DFT results

3C-CSi (F-43m), B_C–B_C center, 3C polytype, charge +1, spin 1/2, about Cs symmetry, nucleus: Si with 3 C at 1.88 to 1.89 Å and 1 B at 1.96 Å, 1.96 Å from the atom with the most spin, mean of 2 alike / DD-PBE0 on HSE06 geometries (remark: probably depends on the cell's size; the isotropic part lacks core polarization) / isotropic ²⁹Si hyperfine coupling a: 10.5 MHz / axial ²⁹Si hyperfine coupling b (A∥ = a + 2b): -4.02 MHz